DFT results

BeCdGe2As4 in I-4 was studied in GGA-PBEsol, where its ΔH$_f$ equals -0.07 eV/atom.

Within r²SCAN, Zn$_3$HgS$_2$Se$_2$ in P3m1 is found to have a ΔH$_f$ of -0.72 eV/atom.

Within MACE-MPA-0 (machine-learned potential), Sr4Pd3PtAs4 in C2 is found to have a ΔH$_f$ of -0.98 eV/atom.

LiAgIn2Se3Te in P1 was studied in PET-MAD-S 1.6 (machine-learned potential), where its ΔH$_f$ equals -0.74 eV/atom.

Within LDA, Sn$_2$CdHgSe$_4$ in C2/m (remark: doubtful: it includes the strain energy of another functional's geometry) is found to have a ΔH$_f$ of -0.33 eV/atom.

PbSn$_8$Ge in P4/m was studied in MACE-MPA-0 (machine-learned potential) (remark: doubtful: it relaxed to a cell whose proportions differ from the given one's by over 8%), where its ΔH$_f$ equals 0.08 eV/atom.

Within r²SCAN+SOC, Rh$_2$MgCaGe$_2$ in P-3m1 is found to have a ΔH$_f$ of -0.72 eV/atom.

Al3B2P3Sb2 in R3m was studied in optB86b-vdW (remark: doubtful: it includes the strain energy of another functional's geometry), where its ΔH$_f$ equals -0.05 eV/atom.

Within BEEF-vdW, Ti4AuGaC2 in P-6m2 is found to have a ΔH$_f$ of -0.71 eV/atom.

Zr$_3$HfC$_4$ in I4/mmm was studied in r²SCAN, where its ΔH$_f$ equals -1.08 eV/atom.

Ba$_2$ICl$_3$ in Cm was studied in r²SCAN+rVV10, where its ΔH$_f$ equals -2.79 eV/atom.

AgLi2LaP2 in P-3m1 was studied in GGA-PBEsol, where its ΔH$_f$ equals -0.84 eV/atom.

Fe$_3$Ru$_3$Ti$_2$HfGe$_3$ in Imm2 was studied in SevenNet-0 (machine-learned potential), where its ΔH$_f$ equals -0.53 eV/atom.

Within r²SCAN+rVV10, Co3Pt in Pm-3m is found to have a ΔH$_f$ of -0.10 eV/atom.

Within HSE, NaHSe in R3m is found to have a ΔH$_f$ of -0.66 eV/atom. As measured, NaHSe (II, R-3m) has a formation enthalpy of -27.8 kcal/mol, or -0.402 eV/atom.

Within LDA, Mo$_3$WS$_8$ in P-6m2 is found to have a ΔH$_f$ of -1.08 eV/atom.